Calculated properties

Calculations on ZrNi$_{5}$B$_{2}$ (Immm, No. 71) with r²SCAN yield a volume of 10.4 Å³ per atom.
Calculations on anti-CdI2-type Ti2O (P-3m1) with SevenNet-l3i5 (machine-learned potential) yield a volume of 12.3 Å³ per atom.